With HSE06, we obtain for TaIrNiZn (I4̄m2, no. 119) a near-Fermi-level density of states (DOS, window half-width ≈ 0.2 eV) of 0.055 states/eV per atom.
Calculations on MoCu (P4/mmm, no. 123) with r2SCAN yield a near-Fermi-level density of states (DOS, window half-width ≈ 0.2 eV) of 0.677 states/eV per atom, an average Fermi velocity of 5.940 10⁵ m/s, a G_VRH of 54.88 GPa, a polycrystalline Young's modulus (Hill) of 151.7 GPa, an elastic stiffness constant C11 of 377.4 GPa and an elastic stiffness constant C12 of 126.7 GPa.
With LDA (VWN), we obtain for TiSi2-type TiGe₂ a near-Fermi-level density of states (DOS, window half-width ≈ 0.2 eV) of 0.369 states/eV per atom.
Calculations on ZrMo₃C₄ (I4/mmm, no. 139) with GAM yield a near-Fermi-level density of states (DOS, window half-width ≈ 0.2 eV) of 0.564 states/eV per atom.
Calculations on ScHfTi₂O₄ (P2/m, no. 10) (in the unit cell of ScHfTi₂N₄) with LDA yield a near-Fermi-level density of states (DOS, window half-width ≈ 0.2 eV) of 0.497 states/eV per atom.
With LDA, we obtain for V5Mo2 (R-3m) (remark: doubtful) a near-Fermi-level density of states (DOS, window half-width ≈ 0.2 eV) of 1.228 states/eV per atom.
With SCAN, we obtain for NbMo₄ (R3̄m, no. 166) a near-Fermi-level density of states (DOS, window half-width ≈ 0.2 eV) of 0.465 states/eV per atom.
With rVV10, we obtain for Ti₂Co₃Al (Cmmm, no. 65) a near-Fermi-level density of states (DOS, window half-width ≈ 0.2 eV) of 0.562 states/eV per atom, a spin polarization P close to the Fermi level of 57.87 % and a maximum atom-resolved spin moment of 0.803 Bohr magnetons.
With PBEsol, we obtain for VNb2C2 (Immm) a near-Fermi-level density of states (DOS, window half-width ≈ 0.2 eV) of 0.471 states/eV per atom, a G_VRH of 134.4 GPa, a polycrystalline Young's modulus (Hill) of 339.8 GPa, a ν (Hill average) of 0.264, an isotropic aggregate V_P of 7.583 km/s and a S-wave velocity of the polycrystalline material of 4.292 km/s.
With r²SCAN+rVV10, we obtain for CaZrPd2 (P4/mmm) a near-Fermi-level density of states (DOS, window half-width ≈ 0.2 eV) of 0.608 states/eV per atom.
Calculations on In₄NP₂As (R3m, no. 160) (at 8 gigapascals) with v2-sregTM yield a near-Fermi-level density of states (DOS, window half-width ≈ 0.2 eV) of 0.070 states/eV per atom.
Calculations on YCo₃B₂ (P6/mmm, no. 191) with TM yield a near-Fermi-level density of states (DOS, window half-width ≈ 0.2 eV) of 0.545 states/eV per atom.